First-principles data

When a Fe_Cu center (next to 3 Ag and 9 Cu) in Ag₃Cu₂ in R3̄m (1 in 16) is calculated with r2SCAN, the unit-cell edge length a is 2.809 angstrom, the cell parameter along the c axis is 66.52 angstrom, the ⟨dNN⟩ (dopant site, 12-fold coordination) is 2.715 angstrom and the change in cell volume per atom is 0.297 %.
When the (100) face of rubidium silver bismuth chloride (Rb₂AgBiCl₆) in I4/m (14.6 Å film) is calculated with HISS, the electron affinity (EA) is 3.38 eV.
We ran PBEsol on MgZr₃N₄ in I4/mmm and found that its single-crystal elastic constant C33 is 484.7 GPa, its single-crystal elastic constant C44 is 153.7 GPa, its Poisson's ratio (Voigt–Reuss–Hill average) is 0.212, its speed of sound (longitudinal, polycrystalline) is 8.598 km/s, its isotropic aggregate VS is 5.198 km/s and its ΘD (elastic) is 758.7 K.
We ran r2SCAN on the (010) surface of Zr2CoGe2 in C2/m (3.9 Å film) and found that its DOS near EF (about ±0.2 eV) is 0.983 states/eV per atom.
We ran PET-OMAD-S (machine-learned potential) on Ru₂SbAsS₂ in P2₁ and found that its bulk modulus is 143 GPa.
When Fe₃Co₅ in P3m1 is calculated with r2SCAN, the DOS near EF (about ±0.2 eV) is 0.794 states/eV per atom, the DOS spin polarization near EF is -68.30 % and the largest on-site spin moment is 2.840 μ_B.
When a (110) film of TaAuAg (about 8 Å thick, with Cu for the outermost Ag) is calculated with PBEsol, the E_vac − EF is 4.52 eV.
When the (001) face of yttrium(III) telluride (Y₂Te₃) in Fddd (19.3 Å film) is calculated with HSE06, the surface formation energy is 0.37 J m-2.